Computed values

Q: What does PET-OMat-S (machine-learned potential) give for Cu(Ag) (site 2 of 2) in Ag2 Mg1 Sn1 Te4 (I4̄) (on 1 of 8 sublattice sites)?
A: The substitution energy is 0.20 eV.